First-principles data

formula; symmetry; system; theory; remark; result
cubic Nb₃Al; Pm3̄n, #223; unsupported (100) film with a thickness of 0.72 nm, made, 5 atomic planes, top and bottom surfaces both Al/Nb-terminated, 300 K, in-plane transport along the more conductive <100> direction; PBEsol + non-self-consistent spin-orbit coupling on rescaled r2SCAN geometries; "not checked against measurements; functionals differ widely on its moments"; "conductance per unit width in the ballistic limit 5.49 G₀/nm; conductance per unit cross-section in the ballistic limit 0.599 ×10¹⁵ S/m²; ballistic conductance per unit area relative to bulk 0.662; σ/σ_bulk (same constant τ) 0.701"
a-InGaZnO (In:Ga:Zn = 1:2:1); -; "H atom (neighbours Ga at 1.60 Å (which has 4 O), In at 2.08 Å (5 O); nearest O at 2.51 and 2.54 Å) at interstitial H (charge -1; as H on metal; nearest metals Ga at 1.6 Å, In at 2.1 Å, Zn at 2.9 Å, Zn at 3.4 Å and Zn at 3.4 Å)"; HSE06 on r2SCAN geometries; "such values missed their lab check, which had only other elements; a learned potential made the glass; usually not the lowest form at this charge; includes a lasting rearrangement of the glass"; "C_Q(²H) 0.091 MHz; EFG asymmetry parameter η 0.07"